We ran r²SCAN+rVV10 on monoclinic PdSr5P (space group P21/m) and found that its mean Bader atomic volume of strontium is 35.2 Å3, its mean Bader atomic volume of palladium is 55.8 Å3 and its mean Bader atomic volume of phosphorus is 46.5 Å3.
When orthorhombic BiPS4 (space group Ibca) is calculated with r²SCAN+rVV10, the mean Bader atomic volume of bismuth is 21.9 Å3, the mean Bader atomic volume of phosphorus is 10.3 Å3 and the mean Bader atomic volume of sulfur is 27.7 Å3.
When rhombohedral PuCd2NaO6 (space group R3) is calculated with r²SCAN+U, the mean Bader atomic volume of sodium is 7.9 Å3, the mean Bader atomic volume of cadmium is 15.3 Å3, the mean Bader atomic volume of plutonium is 12.9 Å3 and the mean Bader atomic volume of oxygen is 14.4 Å3.
We ran r2SCAN on tetragonal Ga2AuPtLa (space group P4/nmm) and found that its mean Bader atomic volume of lanthanum is 21.8 Å3, its mean Bader atomic volume of platinum is 23.2 Å3, its mean Bader atomic volume of gold is 26.1 Å3 and its mean Bader atomic volume of gallium is 14.9 Å3.
We ran r²SCAN+U on monoclinic CoP4O12 (space group C2/c) and found that its mean Bader atomic volume of cobalt is 7.4 Å3, its mean Bader atomic volume of phosphorus is 2.9 Å3 and its mean Bader atomic volume of oxygen is 15.7 Å3.
We ran r²SCAN+rVV10 on trigonal ordered W0.75Mo0.25SeS (space group P3m1) and found that its mean Bader atomic volume of tungsten is 13.3 Å3, its mean Bader atomic volume of molybdenum is 13.4 Å3, its mean Bader atomic volume of selenium is 23.2 Å3 and its mean Bader atomic volume of sulfur is 21.5 Å3.
When Hg3ZrSe2Cl6 (space group P-3m1) is calculated with r²SCAN+rVV10, the mean Bader atomic volume of mercury is 24.0 Å3, the mean Bader atomic volume of zirconium is 11.7 Å3, the mean Bader atomic volume of selenium is 30.9 Å3 and the mean Bader atomic volume of chlorine is 31.9 Å3.
We ran r2SCAN on tetragonal Zn2Zr5Sb (space group I4/mcm) and found that its mean Bader atomic volume of zirconium is 18.6 Å3, its mean Bader atomic volume of zinc is 21.8 Å3 and its mean Bader atomic volume of antimony is 31.5 Å3.
When monoclinic Mo10Rb3O30 (space group C2/m) is calculated with r²SCAN+U, the mean Bader atomic volume of rubidium is 26.5 Å3, the mean Bader atomic volume of molybdenum is 9.3 Å3 and the mean Bader atomic volume of oxygen is 15.0 Å3.
We ran r2SCAN on orthorhombic Zr2CrLaN4 (space group Cmcm) and found that its mean Bader atomic volume of lanthanum is 18.5 Å3, its mean Bader atomic volume of chromium is 9.1 Å3, its mean Bader atomic volume of zirconium is 11.7 Å3 and its mean Bader atomic volume of nitrogen is 13.4 Å3.
We ran r²SCAN+rVV10 on monoclinic MgBa2Br6 (space group P21/c) and found that its mean Bader atomic volume of barium is 26.9 Å3, its mean Bader atomic volume of magnesium is 5.9 Å3 and its mean Bader atomic volume of bromine is 38.0 Å3.
When tetragonal Cu2Tl2KF7 (space group I4/mmm) is calculated with r²SCAN+U, the mean Bader atomic volume of potassium is 17.4 Å3, the mean Bader atomic volume of thallium is 28.4 Å3, the mean Bader atomic volume of copper is 8.5 Å3 and the mean Bader atomic volume of fluorine is 13.2 Å3.
We ran r2SCAN on tetragonal Sn2GaY (space group I4/mmm) and found that its mean Bader atomic volume of yttrium is 16.7 Å3, its mean Bader atomic volume of gallium is 22.6 Å3 and its mean Bader atomic volume of tin is 27.6 Å3.
When monoclinic TlK2RbF6 (space group P21/c) is calculated with r2SCAN, the mean Bader atomic volume of rubidium is 26.3 Å3, the mean Bader atomic volume of potassium is 20.4 Å3, the mean Bader atomic volume of thallium is 15.2 Å3 and the mean Bader atomic volume of fluorine is 17.9 Å3.
When hexagonal RhZrY (space group P-62m) is calculated with r2SCAN, the mean Bader atomic volume of yttrium is 16.7 Å3, the mean Bader atomic volume of zirconium is 18.1 Å3 and the mean Bader atomic volume of rhodium is 31.9 Å3.
We ran r²SCAN+rVV10 on C4H7O3N (space group Pc) and found that its mean Bader atomic volume of carbon is 6.9 Å3, its mean Bader atomic volume of hydrogen is 4.8 Å3, its mean Bader atomic volume of oxygen is 17.3 Å3 and its mean Bader atomic volume of nitrogen is 17.4 Å3.
We ran r²SCAN+rVV10 on triclinic TiK2Te2Se (space group P-1) and found that its mean Bader atomic volume of potassium is 23.1 Å3, its mean Bader atomic volume of titanium is 12.0 Å3, its mean Bader atomic volume of tellurium is 57.1 Å3 and its mean Bader atomic volume of selenium is 42.4 Å3.
When monoclinic ordered Rb1.5Li0.5PuSe3 (space group C2/m) is calculated with r²SCAN+rVV10, the mean Bader atomic volume of rubidium is 28.5 Å3, the mean Bader atomic volume of lithium is 4.4 Å3, the mean Bader atomic volume of plutonium is 20.4 Å3 and the mean Bader atomic volume of selenium is 38.8 Å3.
We ran r2SCAN on hexagonal TiYC2 (space group P63/mmc) and found that its mean Bader atomic volume of yttrium is 14.1 Å3, its mean Bader atomic volume of titanium is 9.4 Å3 and its mean Bader atomic volume of carbon is 14.0 Å3.
We ran r2SCAN on tetragonal Sn4AgMg3Sr2 (space group P-4m2) and found that its mean Bader atomic volume of strontium is 22.2 Å3, its mean Bader atomic volume of magnesium is 8.3 Å3, its mean Bader atomic volume of silver is 26.8 Å3 and its mean Bader atomic volume of tin is 44.3 Å3.
When tetragonal AgCu3La2Ge4 (space group P-4m2) is calculated with r2SCAN, the mean Bader atomic volume of lanthanum is 21.8 Å3, the mean Bader atomic volume of copper is 15.1 Å3, the mean Bader atomic volume of silver is 19.4 Å3 and the mean Bader atomic volume of germanium is 20.0 Å3.
When orthorhombic Zn3Y2Si (space group Pmc21) is calculated with r2SCAN, the mean Bader atomic volume of yttrium is 16.1 Å3, the mean Bader atomic volume of zinc is 19.8 Å3 and the mean Bader atomic volume of silicon is 25.5 Å3.
When orthorhombic InFeBa2O5 (space group Imma) is calculated with r²SCAN+U, the mean Bader atomic volume of barium is 23.6 Å3, the mean Bader atomic volume of iron is 10.3 Å3, the mean Bader atomic volume of indium is 11.5 Å3 and the mean Bader atomic volume of oxygen is 14.8 Å3.
When orthorhombic Ga7Fe5Y (space group Imm2) is calculated with r2SCAN, the mean Bader atomic volume of yttrium is 14.8 Å3, the mean Bader atomic volume of iron is 13.0 Å3 and the mean Bader atomic volume of gallium is 15.7 Å3.